Simulation summary

a-InGaZnO4 cooled at a rate of 270 × 10¹² K/s, Ga atom (neighbours O at 1.85, 1.86, 1.86 and 1.93 Å; nearest metal In at 3.05 Å; 2.41 Å from the defect) at an O vacancy (charge +2; the missing O was bonded to 1 In and 2 Ga; nearest metals Ga at 2.1 Å, In at 2.2 Å, Ga at 2.4 Å, Zn at 3.0 Å and Ga at 3.0 Å) | LAK on r2SCAN geometries (remark: such values missed their lab check; a learned potential made the glass; includes a lasting rearrangement of the glass) | quadrupole coupling C_Q of ⁷¹Ga 33.0 MHz | field-gradient asymmetry η 0.17